Simulation summary

## LiMoO2 (R-3m), temperature: 300
Boltzmann equation in r2SCAN+U results
remark: without scattering by spins
mean lattice thermal conductivity in r2SCAN+U at 300 K: 6.80 W/(m K)
lattice thermal conductivity in its worst direction at 300 K by the Boltzmann equation in r2SCAN+U: 4.34 W/(m K)
ratio of the best direction's lattice thermal conductivity to the worst's at 300 K by the Boltzmann equation in r2SCAN+U: 1.84